First-principles data

VB<sub>2</sub>F<sub>8</sub> [C2/m] by HSE12s -> calculated gap between the highest occupied and lowest unoccupied levels 6.370 eV, highest spin moment of any atom 2.487 Bohr magnetons
Ba<sub>2</sub>AlGa<sub>3</sub>O<sub>8</sub> [P3] by DFT-r2SCAN -> m<sub>e</sub>* 0.41 m0
Sc<sub>3</sub>Pd<sub>2</sub>Zn [P4/mmm] by PET-MAD-S 1.6 (machine-learned potential) (remark: without LO-TO splitting) -> highest-frequency Γ mode without LO–TO splitting 239 cm-1
ordered InP<sub>0.5</sub>As<sub>0.5</sub> (100) surface [Pmn2<sub>1</sub>], d<sub>slab</sub> = 10.6 Å by DFT-PBEsol -> calculated E<sub>g</sub>^dir 0.860 eV
In5AlAs3Sb3 [Pm], Pb substituting for In (site 4 of 5), 1 in 10 by DFT (LDA) (remark: doubtful: it includes the strain energy of another functional's geometry) -> substitutional energy 0.87 eV
MgZrPdAg [F-43m], neutral Mg vacancy, 32-atom cell by DFT-HSE06 -> near-Fermi-level density of states (DOS, window half-width ≈ 0.4 eV) 0.593 states/eV per atom
SrYAuSe3, (010) film, about 8 Å thick (on the ordered crystal's own axes) by DFT-PBEsol -> electron affinity χ 3.76 eV
CoNi4Si10 [I4/m] by SevenNet-l3i5 (machine-learned potential) -> formation energy per atom -0.39 eV per atom
Y<sub>5</sub>Rh<sub>2</sub>Au [Fmmm], point defect Pd<sub>Au</sub>, 1-in-4 replacement by DFT-r2SCAN -> cell length a 10.67 Å, length of lattice vector b 10.69 Å, lattice constant c 13.63 Å, mean dopant-site bond length (CN = 10) 3.226 Å, atomic volume change ΔΩ/Ω<sub>0</sub> -0.214 %
MnI<sub>4</sub> [P-1], point defect Re<sub>Mn</sub>, 1-in-6 replacement by B1WC (remark: doubtful) -> calculated largest E<sub>g</sub> near the Fermi energy 0.580 eV, calculated gap between the highest occupied and lowest unoccupied levels 0.580 eV
A15 V<sub>3</sub>Pt [Pm-3n], point defect Co<sub>Pt</sub>, 1-in-8 replacement by DFT-r2SCAN -> near-Fermi-level density of states (DOS, window half-width ≈ 0.4 eV) 1.153 states/eV per atom
Ca2PdIn [P4/mmm], Hg substituting for In, 1 in 8 by DFT-HSE06 -> near-Fermi-level density of states (DOS, window half-width ≈ 0.4 eV) 0.417 states/eV per atom